Simulation summary

1. LiTl2InF6 (space group Fm-3m): DD-r2SCANH with spin-orbit coupling excess of the smallest direct bandgap over the fundamental bandgap at the DD-r2SCANH level 0.00 eV
2. Ti4SnC3 (space group R-3m): DFT-PBEsol electrical resistivity of a square nanowire 8 nm wide at 300 K 32.8 μΩ·cm
3. SnP2S6 (space group R3): a calculation of effective masses (r2SCAN on HSE06's structure, without spin-orbit coupling) hole effective mass in the lightest direction 0.98 m_e, energy separation between the highest and second-highest valence bands at the VBM k-point 0.08 eV, minimum CB to CB+1 separation ΔE_min around the CBM 2.24 eV, minimum splitting between the top two valence bands near the VBM 0.04 eV, larger of the average electron and hole effective masses in r2SCAN 1.47 m_e
4. Ba3Nb2O7 (space group I4/mmm), wavelength: 633, thickness: 200: DFT-PBEsol difference in %R between polarizations (λ = 633 nm) 0 points